DFT results

- WFe42Ge13As2 (space group I4mm), (001) surface, slab: large: learned potential, on a structure that it relaxed and DFT didn't adsorption energy of H by a learned potential, on a structure that it relaxed and DFT didn't -0.09 eV, adsorption energy of S by a learned potential, on a structure that it relaxed and DFT didn't -0.11 eV, adsorption energy of H less that of S by a learned potential, on a structure that it relaxed and DFT didn't 0.02 eV
- NiTaGe (space group Pnma), (210) surface plane, slab: large: learned potential, on a structure that it relaxed and DFT didn't adsorption energy of H by a learned potential, on a structure that it relaxed and DFT didn't -0.79 eV, adsorption energy of N by a learned potential, on a structure that it relaxed and DFT didn't -0.80 eV, adsorption energy of H less that of N by a learned potential, on a structure that it relaxed and DFT didn't 0.01 eV
- Ca2MgPd2 (space group Immm), (112) surface: learned potential, on a structure that it relaxed and DFT didn't adsorption energy of H by a learned potential, on a structure that it relaxed and DFT didn't -0.45 eV, adsorption energy of CO by a learned potential, on a structure that it relaxed and DFT didn't -0.66 eV, adsorption energy of H less that of CO by a learned potential, on a structure that it relaxed and DFT didn't 0.21 eV
- Zr2CaON2 (space group P4/nmm), (001) surface plane, slab: large: learned potential, on a structure that it relaxed and DFT didn't adsorption energy of H by a learned potential, on a structure that it relaxed and DFT didn't -0.28 eV
- CoTe3 (space group Im-3), (100) surface, slab: large: learned potential, on a structure that it relaxed and DFT didn't adsorption energy of H by a learned potential, on a structure that it relaxed and DFT didn't 0.29 eV, adsorption energy of S by a learned potential, on a structure that it relaxed and DFT didn't 0.15 eV, adsorption energy of H less that of S by a learned potential, on a structure that it relaxed and DFT didn't 0.14 eV
- ordered Hf0.75Ti0.25C (space group R-3m), (01-18) surface plane, slab: large: learned potential, on a structure that it relaxed and DFT didn't adsorption energy of H by a learned potential, on a structure that it relaxed and DFT didn't -0.70 eV, adsorption energy of N by a learned potential, on a structure that it relaxed and DFT didn't -0.19 eV, adsorption energy of H less that of N by a learned potential, on a structure that it relaxed and DFT didn't -0.50 eV
- Nb8Pb9S16F18 (space group P-3), (0001) surface plane, slab: large: learned potential, on a structure that it relaxed and DFT didn't adsorption energy of H by a learned potential, on a structure that it relaxed and DFT didn't -0.33 eV, adsorption energy of OOH by a learned potential, on a structure that it relaxed and DFT didn't 4.34 eV, adsorption energy of H less that of OOH by a learned potential, on a structure that it relaxed and DFT didn't -4.67 eV
- Cu55Au4Si7 (space group P-1), (001) surface: learned potential, on a structure that it relaxed and DFT didn't adsorption energy of H by a learned potential, on a structure that it relaxed and DFT didn't 0.10 eV, adsorption energy of O by a learned potential, on a structure that it relaxed and DFT didn't 1.48 eV, adsorption energy of H less that of O by a learned potential, on a structure that it relaxed and DFT didn't -1.38 eV